Calculated properties

formula  symmetry  system  method  remark  result
the gas-phase ion-pair formation e⁻ + Fe(C6H6) → Fe⁻ + C6H6⁺ + e⁻  -  -  r²SCAN-D4//ωB97X-D3(BJ)  not checked against measurements  thermodynamic energy threshold E_thr at 0 K 9.76 eV
AlTiN2  I41/amd  diffusion of interstitial H  RPBE on rescaled r²SCAN geometries  not checked against measurements; by separate channels that join only at a higher energy  diffusion barrier in the (001) plane without zero-point correction 0.28 eV; energy barrier to diffusion parallel to the (001) plane with zero-point vibrational energy from r2SCAN 0.20 eV
molecular O2 interstitial defect in amorphous GaZnO (Ga/Zn = 5/1)  -  charge -1, as a superoxide ion, with O bonded to no metal, and O bonded to Ga at 2.14 Å, Ga at 2.33 Å  DFT (r2SCAN)  a learned potential made the glass  oxygen–oxygen bond length 1.324 angstrom; highest harmonic frequency from a partial Hessian of the defect atoms only 1162 cm-1; average Bader charge of those O atoms -0.41 e
a free-standing (001) film of 6 cation layers cut from tetragonal (P42/nmc) HfO2  -  indexed on a 3.6 × 3.6 × 5.2 Å cell, with 4 H2O taken up on each face per 25 Å² cell  one-shot HSE06 on r²SCAN+rVV10 orbitals and geometries  not checked against measurements; the film left that phase as it relaxed, and what it became depends on the search; some molecules are loosely bound and turn easily; sensitive to the arrangement of H; the k-mesh can miss a band edge  ionization energy (IE) on the side with the higher vacuum energy 7.78 eV; ionization energy of the surface with the lower vacuum level 6.51 eV; χ (face with higher E_vac) 2.21 eV; electron affinity (EA) on the lower-vacuum-level side 0.94 eV; calculated band gap (counting any surface states) 5.57 eV
gas-phase dissociative electron attachment e⁻ + tmeda → (CH3)2NCHCH2N(CH3)2⁻ + H  -  parent molecule: tetramethylethylenediamine  B2GP-PLYP-D3(BJ)//ωB97X-D3(BJ)  not checked against measurements  thermodynamic energy threshold E_thr at 0 K 3.83 eV
layer of N adatoms on the Si-terminated (110) surface of Mo5Si3  -  1.01 nm² cell  RPBE//rev-vdW-DF2  not checked against measurements; lies above a mixture of thinner and denser layers in rev-vdW-DF2  E_f per adsorbate at 4.0 nm⁻² (average, referenced to N2(g)) -0.36 eV; E_f per adsorbate at 6.0 nm⁻² (average, referenced to N2(g)) -0.26 eV; E_f per adsorbate at 8.0 nm⁻² (average, referenced to N2(g)) -0.17 eV
H-terminated Si0.5Ge0.5(100)-(2×1) (one H per dimer atom)  -  reaction Si-H* + Ru(tmm)(CO)3 → Si-Ru(CO)3(tmm·H)* (Ru(tmm)(CO)3 = tricarbonyl(trimethylenemethane)ruthenium), 1.22 nm² cell  optB88-vdW//r²SCAN+rVV10  r2SCAN+rVV10 missed its lab check on barriers; from a constrained structure, not a true saddle; one random arrangement of the alloy  reaction barrier from the adsorbed state 1.65 eV; transition-state energy relative to the separated reactants 1.10 eV
amorphous In-Ga-Zn-O (In:Ga:Zn = 3:1:2)  -  O atom (bonded to 1 In, 2 Ga and 1 Zn; 3.76 Å from the defect) at interstitial H (charge +1; as a hydroxyl; nearest metals In at 2.6 Å, In at 2.7 Å, Ga at 2.9 Å, In at 3.0 Å and Ga at 3.1 Å)  HSE06 on r²SCAN geometries  such values missed their lab check; a learned potential made the glass; the sign means little, as η is near 1  ¹⁷O C_Q -3.32 MHz